Computed values

Zn8Se4Te3S [R3m] / SevenNet-0+D3(BJ) (machine-learned potential) / bulk modulus: 59 GPa
Sr$_{3}$BeN$_{2}$O [P4/mmm] / PBEsol / bulk modulus: 82 GPa
Li$_{4}$IrO$_{5}$ [I4/m] / PBEsol / bulk modulus: 84 GPa
CaAuZn3 [I4mm] / PET-OMat-S (machine-learned potential) / bulk modulus: 59 GPa
ScCu3Ga2 [P63/mmc] / MACE-MPA-0 (machine-learned potential) / bulk modulus: 101 GPa
AcLaTl$_{2}$Te$_{2}$Se$_{2}$ [P2/m] / SevenNet-l3i5 (machine-learned potential) / bulk modulus: 26 GPa
LaYCu$_{2}$O$_{4}$ [P$\bar{3}$m1] / PBEsol / bulk modulus: 117 GPa
CdPbS$_{2}$ [C2/m] / rev-vdW-DF2 / bulk modulus: 60 GPa
Sr3InAlSi2 [Imm2] / PBEsol / bulk modulus: 44 GPa
tetragonal KN$_{3}$ / PET-OMat-S (machine-learned potential) / bulk modulus: 20 GPa [experimental value: bulk modulus = 18.6 GPa]
Ca$_{3}$MgO$_{4}$ [Cmmm] / MACE-MPA-0 (machine-learned potential) / bulk modulus: 111 GPa
Nb$_{2}$NiAl$_{3}$ [P6$_{3}$/mmc] / PET-OMat-S (machine-learned potential) / bulk modulus: 152 GPa
HfPdGa$_{2}$ [Pnma] / PET-MAD-S 1.6 (machine-learned potential) / bulk modulus: 133 GPa
Cd2Zn4SSe5 [Cm] / PET-OMat-S (machine-learned potential) / bulk modulus: 52 GPa
KNaCu$_{2}$Te$_{2}$ [P$\bar{3}$m1] / MACE-MPA-0 (machine-learned potential) / bulk modulus: 29 GPa
Zr$_{3}$InC [Pm$\bar{3}$m] / LDA / bulk modulus: 151 GPa
Ni3Ge2 [Pmma] / PBEsol / bulk modulus: 180 GPa
Zr$_{4}$Ir$_{4}$Si$_{3}$Ge [Pm] / PBEsol / bulk modulus: 214 GPa
Mg6STeSe4 [C2/m, #12] / r²SCAN / bulk modulus: 65 GPa
Ti$_{8}$Pd$_{2}$CoCu [C2/m] / EAM (force field) / bulk modulus: 127 GPa
SrCaNiZn [R3m] / PBEsol / bulk modulus: 27 GPa
Zr$_{3}$HfTi$_{2}$GeSi$_{2}$ [Amm2] / PET-MAD-S 1.6 (machine-learned potential) / bulk modulus: 118 GPa
LaCe$_{3}$Pt$_{16}$In$_{4}$ [P$\bar{4}$3m] / MACE-MPA-0 (machine-learned potential) / bulk modulus: 156 GPa
VFeGa [I4mm] / PBEsol / bulk modulus: 202 GPa